Simulation summary

| formula | space group | theory | density of states N(E) averaged over approximately E<sub>F</sub> ± 0.2 eV [states/eV per atom] | Voigt–Reuss–Hill shear modulus [GPa] | E<sub>VRH</sub> [GPa] | C<sub>11</sub> [GPa] | C<sub>12</sub> [GPa] | C<sub>13</sub> [GPa] |
|---|---|---|---|---|---|---|---|---|
| InGa2PBi2 | I-4m2 | PBEsol | 0.158 | 19.21 | 50.83 | 73.78 | 31.59 | 37.62 |